| formula | space group | case | functional | remark | result |
|---|---|---|---|---|---|
| Ta₂CoMo₆ | C2/m, No. 12 | - | PET-OMat-S (machine-learned potential) | - | shear modulus (Hill average) 82.87 GPa; Young's modulus (Hill average) 220.7 GPa; Poisson's ratio (Hill average) 0.332; longitudinal speed of sound in a polycrystal 5.317 km/s; transverse speed of sound in a polycrystal 2.669 km/s; elastic Debye temperature 355.1 K |
| AlO | Imm2, No. 44 | - | HSE06 hybrid DFT | - | lattice constant a 2.953 Å; lattice constant b 8.275 Å; lattice constant c 4.768 Å; density 2.450 g/cm³; mean distance to the nearest neighbour 1.807 Å; shortest distance from Al to its first shell of neighbours 1.807 Å |
| B₅SbAs₄ | R3m, No. 160 | - | GGA-PBEsol | - | volume 14.5 Å³/atom |
| Sr₂Zr₂N₅ | P4/mmm, No. 123 | - | GGA-PBEsol | without LO-TO splitting | top optical phonon 763 cm-1 |
| Ni5Ag3In4 | P3m1 | +4.5% uniaxial strain along [11-20] | MACE-MPA-0 (machine-learned potential) | - | energy relative to the unstrained cell 2.992 meV/atom; uniaxial stress, positive in tension 2.151 GPa |
| CeAg₃Sb₂ | P3̄m1, No. 164 | - | r2SCAN meta-GGA | - | volume 23.5 Å³/atom |
| Co3Pb | Cmcm | - | r2SCAN meta-GGA | doubtful: it relaxed to a cell whose proportions differ from the given one's by over 8%; without LO-TO splitting | top optical phonon 236 cm-1 |
| PbSrSTe | R3m, No. 160 | - | HSE06 hybrid DFT | - | energy of formation -1.30 eV/atom |
| Sr₃Ga₃Ge₂TaO₁₄ | P321, No. 150 | +1% isotropic strain within the (0001) plane | GGA-PBEsol | - | mean electron mass 0.41 m_e |
| Nb₂Co₇ | C2/m, No. 12 | -0.8% isotropic strain within the (100) plane | GGA-PBEsol | - | theoretical band gap 0.00 eV |
| C₅H₇I₂N₅ | Pnma, No. 62 | - | rVV10 | without LO-TO splitting | top optical phonon 3340 cm-1 |
| Ag2CeN2 | P-3m1 | +1.2% biaxial strain in the (0001) plane | MACE-MPA-0 (machine-learned potential) | - | volume 15.9 Å³/atom |